Computed values

Sr10Cu5WMo4O30 (C2/m) / r2SCAN shifted to the HSE06 gap / direct absorption edge (α = 1 μm⁻¹): 3.30 eV / calculated absorption threshold measured from the band-gap energy: 0.04 eV / direct absorption edge (α = 10 μm⁻¹): 3.86 eV / coefficient of direct absorption for 589 nm light: 0.00 per μm / maximum theoretical PV efficiency for a 0.5-micrometer-thick absorber (direct absorption only): 2.2 %
PtAg3 (No. 221) / r2SCAN / DOS at EF: 0.30 per eV per atom